r2SCAN+rVV10 gives Sb2 Te3 (R-3m, rhombohedral) (-0.5% (0001) biaxial strain) a strain-induced change in total energy of 0.420 meV/atom and an average in-plane stress (tensile positive) of -0.384 GPa.
RPBE gives Bi1 O8 V2 Y1 (I-4, tetragonal) (remark: doubtful: it includes the strain energy of another functional's geometry) a formation energy of -2.30 eV atom⁻¹.
GGA-PBE gives Al6 Co2 Cu1 Ni3 (Cm, monoclinic) a shortest center-to-vertex distance in the Cu coordination polyhedron of 2.498 Å and a longest Cu bond length in the first coordination shell of 2.927 Å.
GGA-PBEsol predicts that rock salt SrSe (+1.2% uniaxial strain parallel to [001]) has a ρ_calc of 4.612 g/cm^3, a mean distance to the closest neighbouring atom of 3.093 Å, a shortest center-to-vertex distance in the Sr coordination polyhedron of 3.093 Å, a longest Sr bond length in the first coordination shell of 3.135 Å and an average strain perpendicular to the loading direction of -0.145 %. In the lab, unstrained SrSe (Fm-3m) shows a density of 4.54 g/cm³.
PBE+U predicts that K2 O7 Sr1 V2 (I4/mmm, tetragonal) has a maximum atom-resolved spin moment of 0.000 μB.
GGA-PBEsol predicts that Au2Ag3In5Ga2 (Cm) has an atomic volume of 20.3 Å3/atom.
GGA-PBE predicts that Al1 Co1 (R-3m, rhombohedral) (+1.5% uniaxial strain parallel to [11-20]) has an average DOS within approximately ±0.2 eV of the Fermi level of 0.865 states/eV per atom, a mean Fermi velocity ⟨vF⟩ of 3.531 10⁵ m/s, a spin polarization near the Fermi level of -30.23 % and a maximum atom-resolved spin moment of 0.673 μB.
GGA-PBE gives Al1 O3 Sc1 (C2/m, monoclinic) (with the lattice vectors of ScGaO3) an electron band mass of 1.44 m₀.
GFN1-xTB (tight binding) predicts that ordered In0.5Ga0.25Al0.25N (Ama2, orthorhombic) has an atomic volume of 14.7 Å3/atom.
GGA-PBE predicts that ordered Ga0.8Al0.2P (Imm2, orthorhombic) (-1.2% (001) biaxial strain) has a directionally averaged hole effective mass (harmonic mean) of 0.233 m₀, a strain-induced change in total energy of 2.684 meV/atom and an average in-plane stress (tensile positive) of -1.647 GPa.
RPBE predicts that a freestanding sheet of O1 Sn1 (uniaxial strain of +1.6% in the sheet plane, transverse to the shortest primitive vector) has an ionization potential (IP) of 5.17 eV.
GGA-PBE predicts that Mg5 Pb1 Se1 Te5 (P3m1, trigonal) has an electron band mass of 0.82 m₀.
GGA-PBE predicts that Al1 As1 Se1 Sn1 (P4/mmm, tetragonal) has a formation energy of -0.21 eV atom⁻¹.
r2SCAN meta-GGA predicts that SrBi2Ta2O9 (I4/mmm) (at 6 GPa) has a directionally averaged hole effective mass (harmonic mean) of 1.499 m₀.
MACE-MPA-0 (machine-learned potential) gives La1 Lu1 O6 Y2 (P3m1, trigonal) (-1.5% (0001) biaxial strain) a strain-induced change in total energy of 5.078 meV/atom and an average in-plane stress (tensile positive) of -3.922 GPa.
PET-MAD-S 1.6 (machine-learned potential) gives ordered PbSnSTe0.5Se0.5 (Pmm2, orthorhombic) (+1% (001) biaxial strain) a strain-induced change in total energy of 1.359 meV/atom and an average in-plane stress (tensile positive) of 0.720 GPa.